At the PBEsol level, the (100) facet of ordered GaP0.4As0.4Sb0.2 (space group Imm2) (6.0 Å thick) shows a mean distance to the closest neighbouring atom of 2.420 Å, a height difference between the highest and lowest nuclei in the film of 4.854 Å and a shortest interatomic contact of 2.350 Å.
At the r2SCAN level, the (001) facet of rocksalt ThSb (12.6 Å thick) shows a mean distance to the closest neighbouring atom of 3.154 Å, a height difference between the highest and lowest nuclei in the film of 10.06 Å and a shortest interatomic contact of 3.096 Å.
At the PBEsol level, the (11-20) facet of AlScLa2O6 (space group R-3) (5.6 Å thick) shows a mean distance to the closest neighbouring atom of 1.979 Å, a height difference between the highest and lowest nuclei in the film of 4.755 Å and a shortest interatomic contact of 1.836 Å.
According to PBE, the (110) surface of CsCl-type SiCo (space group Pm-3m) (9.8 Å film) has a mean distance to the closest neighbouring atom of 2.350 Å, a height difference between the highest and lowest nuclei in the film of 8.063 Å and a shortest interatomic contact of 2.291 Å.
According to PBE, the (010) surface of AlBN2 (space group Cm) (5.4 Å film) has a mean distance to the closest neighbouring atom of 1.566 Å, a height difference between the highest and lowest nuclei in the film of 4.241 Å and a shortest interatomic contact of 1.438 Å.
At the PBEsol level, the (111) surface of L12 FeNi3 (space group Pm-3m) (8.1 Å film) shows a mean distance to the closest neighbouring atom of 2.413 Å, a height difference between the highest and lowest nuclei in the film of 5.974 Å and a shortest interatomic contact of 2.391 Å.
According to PBEsol, a nanosheet of GaAl2In3Se6 has a mean distance to the closest neighbouring atom of 2.504 Å, a thickness d from the bottommost to the topmost atom of 5.280 Å, an a-axis length of 3.853 Å, a unit cell dimension b of 20.06 Å, a mean nearest-neighbour (NN) distance of gallium for a coordination number of 4 of 2.519 Å and a mean nearest-neighbour (NN) distance of aluminum for a coordination number of 4 of 2.478 Å.
At the PBE level, the (010) facet of ordered PtS0.5SeTe0.5 (space group Cm) (5.7 Å thick) shows a mean distance to the closest neighbouring atom of 2.425 Å, a height difference between the highest and lowest nuclei in the film of 3.623 Å and a shortest interatomic contact of 2.303 Å.
At the PBEsol level, a (0001) slab of AlZr3 (thickness ~10 Å, Hf replacing the outermost Zr atoms) shows a mean distance to the closest neighbouring atom of 2.969 Å, a thickness d from the bottommost to the topmost atom of 7.406 Å and a nearest-neighbor distance between a substituted site and the rest of the film of 2.969 Å.
At the PBEsol level, the (110) facet of InYN2 (space group P4/mmm) (4.8 Å thick) shows a mean distance to the closest neighbouring atom of 2.267 Å, a height difference between the highest and lowest nuclei in the film of 2.444 Å and a shortest interatomic contact of 2.246 Å.
According to r²SCAN+D3(BJ), a nanosheet of BiSb3Se4Te2 (space group Pm) (2-layer) has a mean distance to the closest neighbouring atom of 2.816 Å, a thickness d from the bottommost to the topmost atom of 17.19 Å and an avg. interlayer spacing of 9.949 Å.
At the PBE+D3(BJ) level, a nanosheet of ordered Hf0.5Zr0.5PCl (space group Pm) (2-layer) shows a mean distance to the closest neighbouring atom of 2.560 Å, a thickness d from the bottommost to the topmost atom of 9.048 Å and an avg. interlayer spacing of 5.984 Å.